Calculated properties

When ZrSiSe4 (space group I41/amd, No. 141) is calculated with DFT (LDA), the electron effective mass is 0.23 electron masses.
When TaW3Co8 (space group P-4m2) is calculated with optB86b-vdW, the density of states within about 0.4 eV of the Fermi level is 1.652 states/eV per atom, the spin polarisation near the Fermi level is -7.17 % and the largest spin moment on one atom is 0.244 μB.
When IrNb (space group Pmma, No. 51) is calculated with DFT (LDA), the density of states within about 0.4 eV of the Fermi level is 0.865 states/eV per atom.
We ran HSE06+D3(BJ) on Ti3ZrS8 (space group R-3m) and found that its theoretical smallest direct gap is 0.784 eV.
We ran DFT-PBEsol on Au5PS4Cl2 (space group Cm, No. 8) and found that its volume is 22 Å³ per atom.
When Sn3PtS6Se2 (space group C2, No. 5) is calculated with SevenNet-l3i5 (machine-learned potential), the volume is 24 Å³ per atom.
We ran SevenNet-0 (machine-learned potential) on Cu2CaSe2 (space group P-3m1, No. 164) and found that its volume is 20 Å³ per atom.
When Ag8Pb (space group I4/mmm) is calculated with r2SCAN+SOC (remark: doubtful), the density of states within about 0.2 eV of the Fermi level is 0.229 states/eV per atom.
We ran DFT-PBEsol on V2Li2Se3S (space group P3m1, No. 156) and found that its elastic constant C13 is 37.00 GPa, its elastic constant C33 is 122.2 GPa, its elastic constant C44 is 47.52 GPa, its Poisson's ratio (Hill average) is 0.215, its longitudinal speed of sound in a polycrystal is 5.389 km/s and its transverse speed of sound in a polycrystal is 3.246 km/s.
We ran DFT-PBEsol on Cu2ZnGeTe3Se (space group Amm2) (Cm order with 42% unlike pairs) and found that its volume is 25 Å³ per atom.
We ran HSEsol on Zn2Cd2SeTe3 (space group Amm2, No. 38) (remark: doubtful: it includes the strain energy of another functional's geometry) and found that its energy relative to the Fmm2 order is 7.486 meV/atom.
We ran r2SCAN+rVV10 on Sn2PbCaO6 (space group Fm-3m, No. 225) (remark: doubtful: it includes the strain energy of another functional's geometry) and found that its formation energy is -2.0 eV per atom.